Calculated properties

Within r2SCAN-D4//ωB97X-D3(BJ), the gas-phase dissociative ionization e⁻ + Te(tBu) → Te + tBu⁺ + 2 e⁻ (remark: not checked against measurements) is found to have a minimum energy thermochemically required for the reaction at 0 K of 8.59 eV. Within PBEsol + Landauer transport, the Mo-terminated A15 Mo3Si(001) / 7 O atoms per nm² / Mo2Si-terminated A15 Mo3Si(001) junction (layers listed bottom to top, close-packed directions aligned) (remark: the same calculation in r2SCAN missed its lab check on sharp joins of pure metals; an idealized interface; may not be converged) is found to have a specific resistance (resistance × area) of 1.51 fΩ m², a ⟨R⟩, average electron reflection probability of 54.6 % and a Landauer–Büttiker conductance per unit area of 0.3614 ×10¹⁵ S/m². the gas-phase dissociative ionization e⁻ + Si(vinyl)Cl2 → SiCl2⁺ + C2H3 + 2 e⁻ was studied in PBE0-D3(BJ)//ωB97X-D3(BJ) (remark: not checked against measurements), where its minimum energy thermochemically required for the reaction at 0 K equals 11.96 eV. (diisopropylamino)silane adsorbed on a full inhibitor layer of (dimethylamino)trimethylsilane (bound by SiMe3(NMe2) → SiC5H14N* + ½ H2; 2.0 per nm²), less one molecule per cell, on bare Mo(110) surface (slab cell with a surface area of 1.54 nm²) was studied in optB88-vdW//r2SCAN+rVV10 (remark: not checked against measurements), where its ΔE_ads for the molecularly adsorbed state (negative = stable) equals -3.09 eV. Within harmonic transition-state theory on rev-vdW-DF2, the reaction Rh(acac)2* → Rh(acac)* + acac* on Rh(111) (acac: acetylacetonate) (remark: this method missed its lab check on barriers; DFT didn't follow the whole path) is found to have a log10 of the forward rate coefficient in s⁻¹ at 200 °C of 2.2, a log10 of the forward rate coefficient in s⁻¹ at 300 °C of 4.4, a log10 of the forward rate coefficient in s⁻¹ at 400 °C of 5.8 and a log10 of the reverse reaction rate per site in s⁻¹ at unit coverages and 300 °C of 9.2. gaseous Co(SiCl3) (name: (trichlorosilyl)cobalt) was studied in B2GP-PLYP-D3(BJ)//ωB97X-D3(BJ) (remark: not checked against measurements), where its IE_v equals 8.77 eV and its vertical EA equals 1.36 eV. Within PBEsol + defect scattering theory, the Cl_i defect in Al2Lu (space group Fd-3m) (remark: not checked against measurements) is found to have a residual resistivity per atomic percent in the dilute limit of 33.4 μΩ cm per at.%. The C_Si–N_i pair in elemental silicon (Si) (charge +1, Cs symmetry, local vibrational mode: the 3rd highest of 5, mainly a stretch of Si-C) was studied in HSE06 at r2SCAN's lattice, where its harmonic mode frequency ω (64-site supercell, Brillouin zone sampled at one point) equals 731 cm-1. a Ge dangling bond back-bonded to three Ge atoms near the GeO2/Ge(001) interface (0.9 Å into the Ge from interface 1, total charge 0, reaction: Ge-H + H2O → Ge-OH + H2) was studied in HISS (remark: one path at one site in one model; the products have a lower arrangement; not checked against measurements), where its reverse energy barrier equals 0.86 eV and its reaction energy (negative = exothermic) equals 1.07 eV. The reaction MoCl4* → MoCl3* + Cl* (further dissociation; following MoCl5 → MoCl4* + Cl*; the grafted Mo is bonded to one Ru of the surface) on bare Ru(0001) (1.01 nm² cell) was studied in RPBE//r2SCAN+rVV10 (remark: not checked against measurements; other bonds change too), where its ΔE_rxn equals -0.46 eV. Within r2SCAN+rVV10, a Pca2_1 Hf0.5Zr0.5O2 (001) slab in vacuum (6 cation layers) (slab with 2 NH3 taken up per side in a 26 Å² cell, c as the polar axis, Hf planes alternating with Zr planes, positive/negative faces defined as cut) (remark: not checked against measurements; the film left that phase as it relaxed, and what it became depends on the search) is found to have an effective coordination number in cation layer 1, counted from the positively polarized surface of 6.6, an effective coordination number in cation layer 2, counted from the positively polarized surface of 6.8, an effective coordination number in cation layer 3, counted from the positively polarized surface of 6.8, an effective coordination number in cation layer 4, counted from the positively polarized surface of 6.8, an effective coordination number in cation layer 5, counted from the positively polarized surface of 6.7 and an effective coordination number in cation layer 6, counted from the positively polarized surface of 6.6. A Zn atom (with a share of the trapped electrons; neighbours O at 2.01, 2.20 and 2.27 Å; nearest metal Zn at 2.49 Å; 2.59 Å from the defect) at interstitial H (charge -1; as a hydroxyl; nearest metals Zn at 2.5 Å, Ga at 2.6 Å, Zn at 2.6 Å, Zn at 2.6 Å and Zn at 2.6 Å) in Ga-Zn-O in the amorphous phase (Ga:Zn at. ratio 1:1) was studied in r2SCAN ΔSCF (remark: not checked against measurements; a learned potential made the glass; it may ionize in a larger cell; metals trap two of the electrons, and in HSE06 such forms are almost never as stable as charge +1; includes a lasting rearrangement of the glass; without the cell's charged background, about 0.2 eV higher per unit of positive charge), where its Zn 2p binding energy relative to the average for zinc in the defect-free film equals -0.33 eV. Within rev-vdW-DF2 with HSE06 band edges, the C_Sb defect in gallium(III) antimonide (GaSb) (chemical potentials referenced to the elemental phases) (remark: an unsure finite-size correction; not checked against measurements) is found to have a defect formation energy at mid-gap of 1.92 eV and a ground-state defect charge for EF − EV = Eg/2 of -1 e. Within PBEsol on r2SCAN geometries, Na on Zn's site at the I1 stacking fault on (0001) in ZnO (space group P63mc) (charge -1) (remark: not checked against measurements) is found to have a dopant segregation energy at the site closest to the fault plane, taken from the side of the polar fault with the lower dopant energy, negative values meaning segregation is favored of 0.048 eV and a dopant segregation energy at the most favorable site near the fault, taken from the side of the polar fault with the lower dopant energy, negative values meaning segregation is favored of 0.003 eV. Within HSE06 on r2SCAN geometries, a Ga atom (neighbours O at 1.90, 1.92 and 1.92 Å; nearest metal Ga at 3.11 Å; 1.74 Å from the defect) with the most spin in its sphere at an O vacancy (charge +1; the missing O was bonded to 3 Ga; nearest metals Ga at 1.7 Å, Ga at 2.7 Å, Ga at 2.7 Å, Ga at 3.2 Å and Ga at 3.3 Å) in In-Ga-O in the amorphous phase (In:Ga at. ratio 1:5) (remark: not checked against measurements; a learned potential made the glass; this method's Ga and In couplings were 30 to 70% too small in two measured radicals; the isotropic part lacks core polarization; this form is never the stable one in HSE06) is found to have a ⁶⁹Ga isotropic hyperfine coupling constant of 4160 MHz, a ⁶⁹Ga hyperfine tensor eigenvalue closest to zero of 4087 MHz, an intermediate-magnitude principal value of the ⁶⁹Ga hyperfine tensor of 4089 MHz and a ⁶⁹Ga hyperfine tensor eigenvalue of greatest magnitude of 4304 MHz. Within ωB97M-V//ωB97X-D3(BJ), the gas-phase ion-pair formation e⁻ + MeCHO → CH2CHO⁺ (rearranged) + H⁻ + e⁻ (parent molecule: acetaldehyde) (remark: not checked against measurements) is found to have a minimum energy thermochemically required for the reaction at 0 K of 12.31 eV. Within RPBE//r2SCAN+rVV10, the reaction H(g) → H(surface) on initially clean Al(100) after adsorption of 0.8 H atoms per nm² (A = 1.27 nm² per surface cell) (remark: r2SCAN+rVV10 missed its lab check) is found to have a coverage-averaged reaction energy, 0 → this coverage of -2.08 eV. Within RPBE//r2SCAN+rVV10, the reaction O-H* + O-Zr(NMe2)3* → (O)2Zr(NMe2)2* + HNMe2 (later ligand exchange; following O-H* + Zr(NMe2)4 → O-Zr(NMe2)3* + HNMe2; the grafted Zr is bonded to two O of the surface) on hydroxylated m-ZrO2(-111) with 4.5 bridging OH groups per nm² (lateral cell area of 1.33 nm²) (remark: not checked against measurements; other bonds change too) is found to have a ΔE_rxn (separated products) of 0.32 eV and an energy required to desorb the gaseous product of 0.15 eV. Within r2SCAN-D4//PBE0-D3(BJ), the gas-phase reaction Zr(tBu)Cl3 → ZrHCl3 + Me2C=CH2 (remark: not checked against measurements) is found to have a heat of reaction at 298 K (ΔH, negative if exothermic) of 125.9 kJ mol⁻¹. The Al_Si–Mg_Si pair in alpha-quartz silicon(IV) oxide (charge -1, C1 symmetry, local vibrational mode: the only one, an asymmetric O-O-Si stretch, in a phonon gap) was studied in HSE06 at r2SCAN's lattice (remark: its lab check passed, but had no case like this; may lie within the host's longitudinal optical band), where its harmonic vibrational wavenumber equals 980 cm-1. Within r2SCAN, the 11 O atoms (those within 4 Å of the defect) at an O vacancy (charge 0; the missing O was bonded to 3 In; nearest metals In at 1.7 Å, In at 1.9 Å, In at 2.6 Å, Ga at 3.4 Å and Ga at 3.5 Å) in In-Ga-O in the amorphous phase (In:Ga at. ratio 1:1) (remark: not checked against measurements; a learned potential made the glass) is found to have an initial-state ⟨EB(defect) − EB(no defect)⟩ for the O 1s level of the same atoms of 0.05 eV. Within HSE06-D3(BJ)//r2SCAN+rVV10, the reaction SiCl2(g) + CH3* → CH2(SiHCl2)* (insertion in a surface bond) at a surface C atom at a step's edge on 4H-SiC(0001) with single-bilayer steps and hydrogen passivation everywhere but the reaction site (H on an adjacent C, 2.62 nm² surface cell) (remark: not checked against measurements) is found to have an Ea from the adsorbed state of 2.17 eV, a transition-state energy relative to the separated reactants of 1.54 eV, a barrier for the reverse reaction of 3.22 eV and a maximum uphill energy along the reaction pathway, from any state to any later one of 2.17 eV. A C atom (in C8H24N4Ta; bonded to 3 H and N; one of 8 alike) of the adsorbed product of the step O-H* + Ta(NMe2)5 → O-Ta(NMe2)4* + HNMe2 on hydroxylated α-Al2O3(0001) surface with 15.3 bridging OH groups per nm² (coverage = 0.73/nm2) was studied in r2SCAN on r2SCAN+rVV10 geometries (remark: the product may have lower forms), where its Bader atomic charge q(C) in the electronic ground state equals 0.35 e, its Bader charge on C in the core-hole state, including the charge of the hole equals -0.77 e, its increase in the adsorbate's Bader electron population with the core hole (an overestimate of the charge transfer) equals 0.12 and its full span of initial-state C 1s XPS shifts within the set of like atoms (highest − lowest) equals 0.74 eV. Within detailed balance with unit sticking on RPBE//rev-vdW-DF2, surface-bound HCHO on (10-11)-oriented hexagonal MoSi2 with silicon termination (remark: the same calculation in rev-vdW-DF2 missed its lab check on binding energies) is found to have a log10 of the desorption rate constant in s⁻¹ at 200 °C of 3.9, a log10 of the desorption rate constant in s⁻¹ at 300 °C of 6.2 and a log10 of the desorption rate constant in s⁻¹ at 400 °C of 7.8.